Relaxed structures from a DFT study of AlH3(N(CH3)3) adsorbed on Al/Cu-terminated η2-CuAl(001) (axes b < c < a)

They can include metastable forms and reference structures, such as a clean host or a free molecule. Learned potentials proposed many of the starting structures, and made any amorphous part.

A slab (Al61C3Cu55H12N), relaxed in rev-vdW-DF2 with the first 80 atoms held:
132
Lattice="11.861 0 0 -5.7262 10.3872 0 0 0 30" pbc="T T F"
Al 3.222 1.439 6
Cu 5.719 1.651 6.026
Al -0.295 3.516 6
Cu 2.202 3.728 6.026
Al 8.048 5.594 6
Cu -1.315 5.806 6.026
Al 4.531 7.671 6
Cu 7.028 7.883 6.026
Al 1.013 9.749 6
Cu 3.511 9.961 6.026
Al 8.217 1.863 6.053
Al 4.699 3.94 6.053
Al 1.182 6.018 6.053
Al -2.335 8.095 6.053
Al 6.008 10.173 6.053
Cu 1.074 1.818 7.314
Cu 9.417 3.895 7.314
Cu 5.9 5.973 7.314
Cu 2.382 8.05 7.314
Cu -1.135 10.128 7.314
Cu 10.333 1.429 7.399
Cu 6.815 3.507 7.399
Cu 3.298 5.584 7.399
Cu -0.219 7.662 7.399
Cu -3.737 9.739 7.399
Al 5.745 1.694 8.638
Al 2.228 3.772 8.638
Al -1.29 5.849 8.638
Al 7.054 7.926 8.638
Al 3.536 10.004 8.638
Al 2.954 0.985 8.86
Al -0.563 3.063 8.86
Al 7.78 5.14 8.86
Al 4.263 7.217 8.86
Al 0.745 9.295 8.86
Al 0.163 0.276 9.083
Al 8.507 2.353 9.083
Al 4.989 4.431 9.083
Al 1.472 6.508 9.083
Al -2.046 8.586 9.083
Cu 7.436 0.541 10.321
Cu 3.919 2.618 10.321
Cu 0.401 4.696 10.321
Cu -3.116 6.773 10.321
Cu 5.227 8.851 10.321
Cu 4.834 0.152 10.406
Cu 1.317 2.229 10.406
Cu -2.201 4.307 10.406
Cu 6.143 6.384 10.406
Cu 2.625 8.462 10.406
Al 9.552 0.107 11.668
Cu 0.189 0.319 11.694
Al 2.686 0.531 11.72
Al 6.035 2.185 11.668
Cu 8.532 2.397 11.694
Al -0.832 2.608 11.72
Al 2.517 4.262 11.668
Cu 5.015 4.474 11.694
Al 7.512 4.686 11.72
Al -1 6.34 11.668
Cu 1.497 6.551 11.694
Al 3.995 6.763 11.72
Al -4.518 8.417 11.668
Cu -2.02 8.629 11.694
Al 0.477 8.841 11.72
Cu 7.404 0.486 12.982
Cu 3.886 2.564 12.982
Cu 0.369 4.641 12.982
Cu -3.148 6.718 12.982
Cu 5.195 8.796 12.982
Cu 4.802 0.097 13.067
Cu 1.284 2.175 13.067
Cu -2.233 4.252 13.067
Cu 6.111 6.33 13.067
Cu 2.593 8.407 13.067
Al 0.214 0.362 14.305
Al 8.557 2.44 14.305
Al 5.04 4.517 14.305
Al 1.523 6.595 14.305
Al -1.995 8.672 14.305
Al 5.775 1.748 14.544
Al 2.263 3.85 14.52
Al -1.25 5.917 14.545
Al 7.105 7.995 14.519
Al 3.569 10.056 14.543
Al 2.948 1.041 14.739
Al -0.534 3.114 14.75
Al 4.314 7.238 14.738
Al 7.811 5.19 14.75
Al 0.77 9.335 14.753
Cu 10.229 1.301 16.05
Cu 7.683 0.96 16.134
Cu 4.155 3.052 16.143
Cu 6.752 3.354 16.051
Cu 3.202 5.45 16.072
Cu -0.293 7.536 16.077
Cu 5.493 9.266 16.142
Cu -3.809 9.591 16.072
Cu 0.651 5.141 16.198
Cu -2.847 7.207 16.198
Al 0.557 0.974 17.117
Al 5.409 5.113 17.117
Al -1.596 9.336 17.141
Cu 3.01 1.139 17.249
Al 1.909 7.26 17.152
Cu 4.37 7.34 17.248
Cu -0.493 3.198 17.252
Al 1.985 3.373 17.296
Cu 7.864 5.268 17.252
Al -1.554 5.402 17.296
Al 6.822 7.522 17.296
Cu 0.853 9.473 17.287
Al 5.449 1.392 17.412
Al 8.867 2.964 17.373
Al 3.414 9.596 17.409
Al 7.58 0.779 18.843
H 9.217 0 18.94
H 6.094 1.827 18.956
H 8.453 2.259 18.967
H -0.162 9.451 20.378
H 2.125 8.648 20.539
H 5.184 0.771 20.73
N 7.245 0.268 20.826
C 0.086 10.307 21.02
H 3.411 9.739 21.12
C 2.349 9.485 21.214
H 6.974 2.294 21.377
H 8.649 1.691 21.532
C 7.591 1.436 21.675
H -0.093 10.052 22.078
H 2.122 9.198 22.254
H 7.408 1.199 22.737

A slab (Al61C3Cu55H12N), relaxed in rev-vdW-DF2 with the first 80 atoms held:
132
Lattice="11.861 0 0 -5.7262 10.3872 0 0 0 30" pbc="T T F"
Al 3.222 1.439 6
Cu 5.719 1.651 6.026
Al -0.295 3.516 6
Cu 2.202 3.728 6.026
Al 8.048 5.594 6
Cu -1.315 5.806 6.026
Al 4.531 7.671 6
Cu 7.028 7.883 6.026
Al 1.013 9.749 6
Cu 3.511 9.961 6.026
Al 8.217 1.863 6.053
Al 4.699 3.94 6.053
Al 1.182 6.018 6.053
Al -2.335 8.095 6.053
Al 6.008 10.173 6.053
Cu 1.074 1.818 7.314
Cu 9.417 3.895 7.314
Cu 5.9 5.973 7.314
Cu 2.382 8.05 7.314
Cu -1.135 10.128 7.314
Cu 10.333 1.429 7.399
Cu 6.815 3.507 7.399
Cu 3.298 5.584 7.399
Cu -0.219 7.662 7.399
Cu -3.737 9.739 7.399
Al 5.745 1.694 8.638
Al 2.228 3.772 8.638
Al -1.29 5.849 8.638
Al 7.054 7.926 8.638
Al 3.536 10.004 8.638
Al 2.954 0.985 8.86
Al -0.563 3.063 8.86
Al 7.78 5.14 8.86
Al 4.263 7.217 8.86
Al 0.745 9.295 8.86
Al 0.163 0.276 9.083
Al 8.507 2.353 9.083
Al 4.989 4.431 9.083
Al 1.472 6.508 9.083
Al -2.046 8.586 9.083
Cu 7.436 0.541 10.321
Cu 3.919 2.618 10.321
Cu 0.401 4.696 10.321
Cu -3.116 6.773 10.321
Cu 5.227 8.851 10.321
Cu 4.834 0.152 10.406
Cu 1.317 2.229 10.406
Cu -2.201 4.307 10.406
Cu 6.143 6.384 10.406
Cu 2.625 8.462 10.406
Al 9.552 0.107 11.668
Cu 0.189 0.319 11.694
Al 2.686 0.531 11.72
Al 6.035 2.185 11.668
Cu 8.532 2.397 11.694
Al -0.832 2.608 11.72
Al 2.517 4.262 11.668
Cu 5.015 4.474 11.694
Al 7.512 4.686 11.72
Al -1 6.34 11.668
Cu 1.497 6.551 11.694
Al 3.995 6.763 11.72
Al -4.518 8.417 11.668
Cu -2.02 8.629 11.694
Al 0.477 8.841 11.72
Cu 7.404 0.486 12.982
Cu 3.886 2.564 12.982
Cu 0.369 4.641 12.982
Cu -3.148 6.718 12.982
Cu 5.195 8.796 12.982
Cu 4.802 0.097 13.067
Cu 1.284 2.175 13.067
Cu -2.233 4.252 13.067
Cu 6.111 6.33 13.067
Cu 2.593 8.407 13.067
Al 0.214 0.362 14.305
Al 8.557 2.44 14.305
Al 5.04 4.517 14.305
Al 1.523 6.595 14.305
Al -1.995 8.672 14.305
Al 5.777 1.77 14.521
Al 2.272 3.835 14.523
Al -1.26 5.901 14.549
Al 7.087 7.996 14.524
Al 3.585 10.065 14.527
Al 2.985 1.033 14.744
Al -0.519 3.086 14.744
Al 7.78 5.191 14.744
Al 4.29 7.266 14.743
Al 0.774 9.343 14.759
Cu 10.234 1.292 16.077
Cu 6.742 3.354 16.077
Cu 0.638 5.122 16.116
Cu 3.221 5.441 16.054
Cu -2.858 7.188 16.118
Cu -0.305 7.521 16.085
Cu -3.825 9.603 16.055
Cu 7.68 0.953 16.157
Cu 4.18 3.053 16.185
Cu 5.48 9.292 16.187
Al 0.578 1.002 17.108
Al 8.943 3.093 17.137
Al 5.423 5.145 17.108
Cu 3.022 1.152 17.249
Cu -0.475 3.232 17.249
Cu 7.885 5.299 17.25
Cu 4.375 7.359 17.247
Al 5.475 1.232 17.268
Al 1.988 3.408 17.304
Al 1.919 7.099 17.325
Al 6.85 7.542 17.305
Al -1.747 9.261 17.333
Cu 0.821 9.42 17.278
Al 3.263 9.55 17.286
Al -1.486 5.517 17.446
Al -0.173 7.733 18.822
H 1.301 6.698 18.894
H -1.789 8.543 18.917
H -1.045 6.255 18.996
H 0.471 10.291 20.388
H 2.174 8.57 20.589
H -1.244 9.896 20.682
N 0.094 8.254 20.818
C -0.215 9.696 21.006
H 1.726 6.937 21.149
C 1.496 8.005 21.243
H -1.866 7.621 21.308
H -0.603 6.373 21.507
C -0.835 7.438 21.64
H -0.097 9.964 22.07
H 1.63 8.327 22.289
H -0.735 7.709 22.704

A slab (Al61C3Cu55H12N), relaxed in rev-vdW-DF2 with the first 80 atoms held:
132
Lattice="11.861 0 0 -5.7262 10.3872 0 0 0 30" pbc="T T F"
Al 3.222 1.439 6
Cu 5.719 1.651 6.026
Al -0.295 3.516 6
Cu 2.202 3.728 6.026
Al 8.048 5.594 6
Cu -1.315 5.806 6.026
Al 4.531 7.671 6
Cu 7.028 7.883 6.026
Al 1.013 9.749 6
Cu 3.511 9.961 6.026
Al 8.217 1.863 6.053
Al 4.699 3.94 6.053
Al 1.182 6.018 6.053
Al -2.335 8.095 6.053
Al 6.008 10.173 6.053
Cu 1.074 1.818 7.314
Cu 9.417 3.895 7.314
Cu 5.9 5.973 7.314
Cu 2.382 8.05 7.314
Cu -1.135 10.128 7.314
Cu 10.333 1.429 7.399
Cu 6.815 3.507 7.399
Cu 3.298 5.584 7.399
Cu -0.219 7.662 7.399
Cu -3.737 9.739 7.399
Al 5.745 1.694 8.638
Al 2.228 3.772 8.638
Al -1.29 5.849 8.638
Al 7.054 7.926 8.638
Al 3.536 10.004 8.638
Al 2.954 0.985 8.86
Al -0.563 3.063 8.86
Al 7.78 5.14 8.86
Al 4.263 7.217 8.86
Al 0.745 9.295 8.86
Al 0.163 0.276 9.083
Al 8.507 2.353 9.083
Al 4.989 4.431 9.083
Al 1.472 6.508 9.083
Al -2.046 8.586 9.083
Cu 7.436 0.541 10.321
Cu 3.919 2.618 10.321
Cu 0.401 4.696 10.321
Cu -3.116 6.773 10.321
Cu 5.227 8.851 10.321
Cu 4.834 0.152 10.406
Cu 1.317 2.229 10.406
Cu -2.201 4.307 10.406
Cu 6.143 6.384 10.406
Cu 2.625 8.462 10.406
Al 9.552 0.107 11.668
Cu 0.189 0.319 11.694
Al 2.686 0.531 11.72
Al 6.035 2.185 11.668
Cu 8.532 2.397 11.694
Al -0.832 2.608 11.72
Al 2.517 4.262 11.668
Cu 5.015 4.474 11.694
Al 7.512 4.686 11.72
Al -1 6.34 11.668
Cu 1.497 6.551 11.694
Al 3.995 6.763 11.72
Al -4.518 8.417 11.668
Cu -2.02 8.629 11.694
Al 0.477 8.841 11.72
Cu 7.404 0.486 12.982
Cu 3.886 2.564 12.982
Cu 0.369 4.641 12.982
Cu -3.148 6.718 12.982
Cu 5.195 8.796 12.982
Cu 4.802 0.097 13.067
Cu 1.284 2.175 13.067
Cu -2.233 4.252 13.067
Cu 6.111 6.33 13.067
Cu 2.593 8.407 13.067
Al 0.214 0.362 14.305
Al 8.557 2.44 14.305
Al 5.04 4.517 14.305
Al 1.523 6.595 14.305
Al -1.995 8.672 14.305
Al 5.78 1.772 14.519
Al 2.268 3.84 14.544
Al -1.238 5.918 14.52
Al 7.086 7.978 14.544
Al 3.566 10.058 14.543
Al -0.532 3.113 14.75
Al 7.832 5.161 14.739
Al 0.739 9.35 14.739
Al 2.983 1.036 14.75
Al 4.286 7.258 14.754
Cu 7.672 0.975 16.142
Cu 10.271 1.277 16.05
Cu 6.721 3.372 16.072
Cu 3.224 5.459 16.077
Cu -2.85 7.189 16.143
Cu -0.291 7.513 16.072
Cu 5.475 9.269 16.134
Cu -3.84 9.61 16.051
Cu 4.168 3.063 16.198
Cu 0.671 5.129 16.198
Al 8.927 3.035 17.117
Al 5.429 5.186 17.143
Al 1.919 7.255 17.15
Al -1.651 9.283 17.117
Cu 7.888 5.264 17.249
Cu 0.802 9.448 17.248
Cu 3.025 1.12 17.252
Al 5.502 1.296 17.296
Cu -0.479 3.19 17.252
Al 1.964 3.325 17.295
Al -1.522 5.444 17.296
Cu 4.367 7.397 17.288
Al 0.523 0.886 17.374
Al 6.932 7.521 17.412
Al 3.239 9.701 17.41
Al 5.366 9.09 18.845
H 3.893 10.147 18.943
H 0.105 0.181 18.967
H 7.002 8.301 18.954
H 4.999 6.48 20.394
H 3.064 7.952 20.483
H 6.619 7.102 20.811
N 5.065 8.55 20.826
H 3.253 9.634 21.046
C 5.551 7.163 21.054
C 3.62 8.608 21.167
H -4.971 9.441 21.427
H 11.191 0.127 21.515
C 5.824 9.492 21.687
H 5.39 6.883 22.108
H 3.471 8.277 22.209
H 5.69 9.226 22.749

A slab (Al61C3Cu55H12N), relaxed in rev-vdW-DF2 with the first 80 atoms held:
132
Lattice="11.861 0 0 -5.7262 10.3872 0 0 0 30" pbc="T T F"
Al 3.222 1.439 6
Cu 5.719 1.651 6.026
Al -0.295 3.516 6
Cu 2.202 3.728 6.026
Al 8.048 5.594 6
Cu -1.315 5.806 6.026
Al 4.531 7.671 6
Cu 7.028 7.883 6.026
Al 1.013 9.749 6
Cu 3.511 9.961 6.026
Al 8.217 1.863 6.053
Al 4.699 3.94 6.053
Al 1.182 6.018 6.053
Al -2.335 8.095 6.053
Al 6.008 10.173 6.053
Cu 1.074 1.818 7.314
Cu 9.417 3.895 7.314
Cu 5.9 5.973 7.314
Cu 2.382 8.05 7.314
Cu -1.135 10.128 7.314
Cu 10.333 1.429 7.399
Cu 6.815 3.507 7.399
Cu 3.298 5.584 7.399
Cu -0.219 7.662 7.399
Cu -3.737 9.739 7.399
Al 5.745 1.694 8.638
Al 2.228 3.772 8.638
Al -1.29 5.849 8.638
Al 7.054 7.926 8.638
Al 3.536 10.004 8.638
Al 2.954 0.985 8.86
Al -0.563 3.063 8.86
Al 7.78 5.14 8.86
Al 4.263 7.217 8.86
Al 0.745 9.295 8.86
Al 0.163 0.276 9.083
Al 8.507 2.353 9.083
Al 4.989 4.431 9.083
Al 1.472 6.508 9.083
Al -2.046 8.586 9.083
Cu 7.436 0.541 10.321
Cu 3.919 2.618 10.321
Cu 0.401 4.696 10.321
Cu -3.116 6.773 10.321
Cu 5.227 8.851 10.321
Cu 4.834 0.152 10.406
Cu 1.317 2.229 10.406
Cu -2.201 4.307 10.406
Cu 6.143 6.384 10.406
Cu 2.625 8.462 10.406
Al 9.552 0.107 11.668
Cu 0.189 0.319 11.694
Al 2.686 0.531 11.72
Al 6.035 2.185 11.668
Cu 8.532 2.397 11.694
Al -0.832 2.608 11.72
Al 2.517 4.262 11.668
Cu 5.015 4.474 11.694
Al 7.512 4.686 11.72
Al -1 6.34 11.668
Cu 1.497 6.551 11.694
Al 3.995 6.763 11.72
Al -4.518 8.417 11.668
Cu -2.02 8.629 11.694
Al 0.477 8.841 11.72
Cu 7.404 0.486 12.982
Cu 3.886 2.564 12.982
Cu 0.369 4.641 12.982
Cu -3.148 6.718 12.982
Cu 5.195 8.796 12.982
Cu 4.802 0.097 13.067
Cu 1.284 2.175 13.067
Cu -2.233 4.252 13.067
Cu 6.111 6.33 13.067
Cu 2.593 8.407 13.067
Al 0.214 0.362 14.305
Al 8.557 2.44 14.305
Al 5.04 4.517 14.305
Al 1.523 6.595 14.305
Al -1.995 8.672 14.305
Al 5.79 1.757 14.524
Al 2.258 3.823 14.55
Al -1.256 5.918 14.523
Al 7.104 7.991 14.521
Al 3.566 10.076 14.527
Al 2.999 1.009 14.744
Al -0.564 3.113 14.744
Al 7.807 5.19 14.744
Al 0.775 9.343 14.743
Al 4.291 7.266 14.759
Cu 10.26 1.277 16.078
Cu 4.157 3.045 16.119
Cu 6.739 3.364 16.055
Cu 0.66 5.109 16.116
Cu 3.215 5.441 16.086
Cu -0.308 7.525 16.053
Cu -3.835 9.601 16.077
Cu 7.7 0.975 16.187
Cu -2.862 7.212 16.185
Cu 5.47 9.263 16.157
Al 0.6 1.015 17.137
Al 8.941 3.068 17.108
Al -1.63 9.311 17.108
Cu -0.457 3.221 17.25
Cu 7.894 5.281 17.249
Cu 0.815 9.462 17.247
Cu 3.043 1.154 17.25
Al 5.506 1.33 17.305
Al 5.436 5.019 17.333
Al -1.492 5.464 17.304
Al 1.772 7.186 17.325
Cu 4.335 7.345 17.279
Al 6.779 7.467 17.268
Al 3.27 9.545 17.285
Al 2.032 3.44 17.447
Al 3.338 5.661 18.822
H 4.827 4.635 18.916
H 1.72 6.451 18.895
H 2.465 4.183 18.998
H 5.29 7.44 20.379
H 2.97 8.138 20.57
H 5.746 5.744 20.689
N 3.668 6.154 20.817
C 5.085 6.561 21.004
H 1.738 6.979 21.135
C 2.788 7.278 21.23
H 4.03 4.132 21.324
H 2.334 4.661 21.513
C 3.383 4.958 21.647
H 5.264 6.8 22.066
H 3.006 7.556 22.275
H 3.571 5.182 22.71
